Simulation summary

Ru in Fm-3m, in shear on (001) along [100], other stresses relaxed | DFT (r2SCAN) (remark: not checked against measurements; approximate; only a few wavevectors were tested) | true stress at the first instability (by a soft phonon): 14.5 GPa | engineering shear strain at the first instability: 5.7 %
free-standing (101) slab of tetragonal (P42/nmc) Hf₀.₅Zr₀.₅O₂ with 6 cation layers, indexed on a 3.6 × 3.6 × 5.2 Å cell, Hf and Zr in alternate planes, 1×2 cell, bare, doped with 2 La for Hf and 1 O vacancy per 90 Å² cell, dopants in the middle layers | LDA on r2SCAN+rVV10 geometries (remark: not checked against measurements; the doped film is only metastable) | solution energy (taking up hexagonal La2O3 and giving off monoclinic HfO2): 0.176 eV per La
aqueous acid attack by H₃O⁺ on cluster-modeled SiCN (SiF₃-NHCH₃) with hydrolytic Si-N bond rupture, 3 extra explicit H2O, [etchant] = 1 M, associative pathway | DLPNO-CCSD(T)/CBS//B3LYP-D4 plus ωB97M-V/SMD solvation (remark: this method missed its lab check; probably too high, as the hydronium must stay beside the bond) | Gibbs energy of the reactant complex relative to the separated reactants (25 °C): 43.3 kJ/mol | Gibbs energy of the first transition state relative to the separated reactants (Si-O forms, 25 °C): 42.5 kJ/mol | Gibbs energy of the first intermediate relative to the separated reactants (adduct, 25 °C): -19.8 kJ/mol | Gibbs energy of the second transition state relative to the separated reactants (H transfer, 25 °C): -16.8 kJ/mol | Gibbs energy of the second intermediate relative to the separated reactants (adduct, 25 °C): -32.7 kJ/mol | Gibbs energy of the third transition state relative to the separated reactants (Si-N breaks and H transfer, 25 °C): 22.5 kJ/mol
adsorbed I atom on the Si-terminated CoSi₂(111) surface precovered with 3.6 CO/nm², supercell area of 1.12 nm² | rev-vdW-DF2 | net Bader charge on the adsorbate: -0.21 e | work function change on adsorption: -0.21 eV | highest harmonic wavenumber of the adsorbate: 110 cm-1
zinc-blende GaSb in F-43m, arsenic dopant on a gallium site (As_Ga) | DD-RSH-CAM (remark: an unsure finite-size correction; unreliable, as a larger cell changes the relaxation energy greatly) | relaxation energy (electron capture at charge +1): 0.12 eV
bare Ni(111), ordered monolayer of C6H6O (R-OH → RO* + ½ H2, R = phenyl), 3.85 molecules per nm², 2 per cell | BEEF-vdW on rev-vdW-DF2 geometries (remark: not checked against measurements; uncertain by about 0.2 μB; a ring has leant over, and binds through its carbons) | change in the ferromagnetic slab's spin moment on coating: -0.5 μB per molecule
N vacancy close to the GaN(1-100)/Si₃N₄ interface, 1.3 Å deep in amorphous Si₃N₄ from interface 2, site coordinated to 3 Si, EF = 0 measured from the GaN VBM, molecular N₂ reference | DFT (r2SCAN) (remark: one site in one model; not checked against measurements) | formation energy (charge 0): 3.43 eV
Ru/o-Hf₀.₅Zr₀.₅O₂/Ru stack in short circuit ((111)-oriented Pca2_1 film, (0001)-oriented metal), 6 cation planes thick, ordered alloy, hcp Ru strained to fit the film, abrupt single-domain model, polarization counted from cubic fluorite, with Ge in place of all the outermost cations at its top interface, polarized away from the top interface | HSE06 band edges on the r2SCAN+rVV10 line-up (remark: this method missed its lab check) | electron barrier (interface that the polarization points away from): 2.92 eV | electron barrier (interface that the polarization points toward): 2.47 eV | hole barrier (interface that the polarization points away from): 2.73 eV | hole barrier (interface that the polarization points toward): 3.18 eV
(001) SnF₄, reaction Sn(PEt3)* + PEt3(g) → Sn(PEt3)2* at a top Sn atom (originally bonded to 6 F), 1.65 nm² supercell | r2SCAN+rVV10 (remark: not checked against measurements; a state may be metastable) | reaction energy of the ligand's uptake: 0.31 eV
Ru occupying W sites at the coincidence-lattice interface of tetragonal WSi₂(110) against Ta-terminated TaN(0001) (WC structure), one solute per 0.71 nm² of interface, lattice-matched at 4:9 surface cells with a 0.2° twist, mismatch strain of 3.1% and 2.3% taken up by TaN | DFT (PBEsol) (remark: not checked against measurements; an idealized interface, with no sites tried inside the TaN) | segregation energy from a substitutional site in bulk WSi2 (negative if bound) (most stable site): -1.60 eV
Ge–Ge bond cleavage by water in the Ge cluster model Ge(OH)F₂-GeH₃ in the aqueous phase, associative mechanism, in pure water, 3 extra water molecules treated explicitly | ωB97M-V/C-PCM//B3LYP-D4 (remark: this method missed its lab check) | Gibbs energy of the reactant complex relative to the separated reactants (25 °C): 27.2 kJ/mol | Gibbs energy of the first transition state relative to the separated reactants (Ge-O forms and H transfer, 25 °C): 52.7 kJ/mol | Gibbs energy of the first intermediate relative to the separated reactants (adduct, 25 °C): 28.2 kJ/mol | Gibbs energy of the second transition state relative to the separated reactants (Ge-Ge breaks, 25 °C): 185.5 kJ/mol | Gibbs energy of the second intermediate relative to the separated reactants (with the bond broken and a new group on the center, 25 °C): 179.9 kJ/mol | Gibbs energy of the product complex relative to the separated reactants (25 °C): 22.1 kJ/mol
F-43m GaAs host with thallium incorporated at 1.56% of the gallium lattice positions (3.4×10²⁰ cm⁻³), periodic dopants in the neutral charge state, lattice vectors of the r2SCAN-relaxed undoped host, spin-orbit effects omitted | TASK on r2SCAN geometries (remark: not checked against measurements) | computed band gap of the undoped host: 1.543 eV | computed gap between the doped cell's filled and empty bands (at the sampled k-points): 1.510 eV